Simulation summary

Within r2SCAN, the Ti-Ni compound Ti3Ni7 (No. 12) is found to have a resistivity times mean free path along worst axis of 63.5 ×10⁻¹⁶ Ω m².
YPd8Cu4 (I4/mmm) was studied in r2SCAN, where its resistivity times mean free path along worst axis equals 18.3 ×10⁻¹⁶ Ω m².